Computed values

Task: estimate the r²SCAN+rVV10 result for C26H20N2O2S4 (P-1).
Answer: shortest C–H distance 1.08 Å, shortest C–O distance 1.22 Å, smallest carbon–carbon separation d_min 1.35 Å, shortest C–N distance 1.36 Å and shortest C–S distance 1.64 Å

Task: estimate the r²SCAN+rVV10 result for Sr3PtBi2 (Pnma).
Answer: shortest Pt–Bi distance 2.87 Å and shortest Sr–Pt distance 3.17 Å